Simulation summary

DFT (r2SCAN) predicts that Li2AlBSe4 (I-4) has an electron effective mass of 0.42 mₑ.
hybrid DFT (HSE06) predicts that CdCaOSe (P6$_3$mc, #186) has an electron effective mass of 0.23 mₑ.
BEEF-vdW gives In$_3$AsS$_2$Se$_4$ (Cm, #8) an electron effective mass of 0.30 mₑ.
HLE17 predicts that SnHgAg$_2$S$_2$TeSe (P1, #1) has an electron effective mass of 0.10 mₑ.
hybrid DFT (HSE06) predicts that GaSrBS$_4$ (P4/nbm, #125) (remark: doubtful) has an electron effective mass of 0.49 mₑ.
DFT (LDA) predicts that ZnPtTaLi (F$\bar{4}$3m, #216) has an electron effective mass of 0.31 mₑ.
DFT (r2SCAN) predicts that Ba2AuP (R-3m) has an electron effective mass of 0.32 mₑ.
DFT (r2SCAN) gives Cs3KSe2 (P-4m2) an electron effective mass of 0.35 mₑ.
rev-vdW-DF2 gives ordered Ba₀.₅Sr₀.₅SnN₂ (#82) an electron effective mass of 0.25 mₑ.
DFT-PBEsol predicts that Ca$_2$PCl (R$\bar{3}$m, #166) has an electron effective mass of 0.45 mₑ.
HSEsol predicts that GaHg$_2$AgTe$_4$ (I$\bar{4}$2m, #121) has an electron effective mass of 0.04 mₑ.
DFT-PBEsol predicts that PbCdK$_2$O$_4$ (I$\bar{4}$2m, #121) has an electron effective mass of 0.37 mₑ.
DFT (LDA) predicts that LaYSe4 (C2/m) has an electron effective mass of 0.39 mₑ.
DFT (r2SCAN) predicts that MgRbSb (P4/nmm, #129) has an electron effective mass of 0.29 mₑ.
DFT (LDA) gives YClBr$_2$ (C2/m, #12) (remark: doubtful) an electron effective mass of 1.13 mₑ.
r²SCAN+D3(BJ) predicts that TiSe$_2$Cl$_2$ (P$\bar{1}$, #2) (remark: doubtful) has an electron effective mass of 2.57 mₑ.